| Compound | Space group | System | Method | Remark | Result |
|---|---|---|---|---|---|
| TiSi4C5 | R3m | -1% uniaxial strain along [1-100] | DFT (PBEsol) | - | electron effective mass 0.52 m₀ |
| triclinic C₁₄H₁₂N₂S₄ | P1̄, no. 2 | - | HISS | - | theoretical band gap Eg 1.95 eV |
| orthorhombic Ta₁₁W | Cmmm, no. 65 | - | DFT (LDA) | - | theoretical band gap Eg 0.00 eV |
| SrSe2 | C2/c | on the lattice of CaSe2 | PET-OMAD-S (machine-learned potential) | - | shear modulus (VRH average) 9.01 GPa; Young's modulus (Voigt–Reuss–Hill average) 25.75 GPa; Voigt-Reuss-Hill Poisson ratio ν_VRH 0.429; polycrystalline longitudinal sound velocity 3.628 km s⁻¹; shear sound speed (polycrystalline) 1.279 km s⁻¹; θD from elastic constants 148.7 K |
| Ba2CoPO6 | Fm-3m | - | PBEsol+SOC | - | magnetization M 0.40 μB/atom |
| B3N2P | Fmm2 | at 3 GPa | r²SCAN+D3(BJ) | - | maximum first-shell P–neighbour separation r_max 1.847 angstrom; relative volume change -7.524 % |
| monoclinic TiAu₄ | C2/m, no. 12 | - | DFT (PBEsol) | without LO-TO splitting | highest optical phonon frequency at Γ 220 cm^-1 |
| orthorhombic CsAgSe | Cmcm, no. 63 | - | DFT (PBEsol) | doubtful | electron effective mass 0.38 m₀ |
| PdPtB | Fdd2 | - | TM | doubtful: it includes the strain energy of another functional's geometry | enthalpy of formation -0.26 eV atom⁻¹ |
| orthorhombic CsHg₂AlTe₄ | I222, no. 23 | - | DFT (r2SCAN) | - | incompressibility 13 GPa |
| CdHg3STe3 | Amm2 | - | vdW-DF-cx | - | V/N 31.7 Å³/atom |
| orthorhombic Cd₅S₃Te₂ | Imm2, no. 44 | +1.5% biaxial strain in the (010) plane | hybrid DFT (HSE06) | - | maximum first-shell Cd–neighbour separation r_max 2.832 angstrom; ε⊥ (normal to the (010) plane) -1.299 % |
| rhombohedral Ba₂SrV₂O₈ | R3̄m, no. 166 | - | DFT (PBEsol) | - | hole effective mass (harmonic mean over directions) 2.429 m₀ |
| trigonal Ti₂PdNi₃Al₂ | P3m1, no. 156 | +1% uniaxial strain along [1-100] | DFT (r2SCAN) | - | density of electronic states g(E) within roughly 0.2 eV on either side of the Fermi level 0.665 states/eV per atom; E_strain 0.833 meV atom⁻¹; uniaxial stress (tension positive) 2.005 GPa |
| HfTiSnS6 | R-3 | +0.75% uniaxial strain along [11-20] | HSE06+D3 | - | mean lateral strain ε_lat -0.167 % |
| monoclinic TiMo₃As₈ | Pm, no. 6 | - | DFT (r2SCAN) | - | d_avg (As site to first-shell neighbours) 2.808 angstrom |